Computed values

monoclinic HfO$_2$, hafnium-site iridium (IrHf), charge -2, spin 1/2, about C1 symmetry, nucleus: Hf with 7 O at 2.04 to 2.21 Å, 3.56 Å from the atom with the most spin
functional: DD-PBE0 on HSE06 geometries
remark: hardly checked against measurements for such a metal; this charge is never the stable one; the isotropic part lacks core polarization
Hf-177 isotropic HFCC: 5.18 MHz
¹⁷⁷Hf dipolar HFC A$_{dip}$ (A∥ = A$_{iso}$ + 2A_dip): 0.45 MHz